{"formula": "Tl2BaFe3F12", "sg": "C2/m", "xc": "r²SCAN+U", "electron occupation of the 6s subshell per thallium atom": 1.9, "centre of gravity of the occupied Tl 6s states with respect to the top of the valence band [eV]": -3.83, "electron occupation of the 6p subshell per thallium atom": 0.4, "centre of gravity of the occupied Tl 6p states with respect to the top of the valence band [eV]": -4.83, "electron occupation of the 5p subshell per barium atom": 5.9, "centre of gravity of the occupied Ba 5p states with respect to the top of the valence band [eV]": -12.01}